First-principles data

With HSE06, we obtain for AgAuSn2 in P4/mmm (remark: doubtful) an avg. Fermi velocity v_F of 9.883 10⁵ m/s.